First-principles data

Formula; Space group; Case; Functional; Result
Al3Ti2W; P-3m1, trigonal; -; DFT (r2SCAN); cell volume per atom 16 A^3/atom
Ba2GaO4; I4/mmm, tetragonal; -; DFT (PBEsol); bulk modulus B0 98 GPa
AlAu2InS2Se2; C2, monoclinic; -1% biaxial strain in the (010) plane; DFT (PBEsol); cell volume per atom 24 A^3/atom
GaNSc3; Pm-3m, cubic; -; DFT (r2SCAN); "lattice parameter a 4.369 Å; density 4.353 g/cc; mean NN distance 2.365 Å"
K4OBrI; I4mm; -; MGGAC; computed E_gap 2.1 eV
CuPt5; P4/mmm, tetragonal; -; DFT (PBEsol); ρλ figure of merit for c-axis transport 6.894 10⁻¹⁶ Ω m²
CaNiZn4; P-6m2, hexagonal; on the lattice of CaNiCu4; hybrid DFT (HSE06); computed E_gap 0.0 eV
C3N6Sn2Zn; C2/m, monoclinic; at 16 GPa; hybrid DFT (HSE06); computed E_gap 0.6 eV